Simulation summary

We ran r²SCAN+rVV10 on antipolar Pbca-ZrO2 with 6.25% of the host cations replaced by sodium and 4.69% of the oxygen sites left vacant to compensate (stress-free, one quasi-random Zr30Na2O61 cell) and found that its average QTAIM atomic charge of Na is 0.88 e, its average QTAIM atomic charge of Zr is 2.68 e and its average QTAIM atomic charge of O is -1.35 e.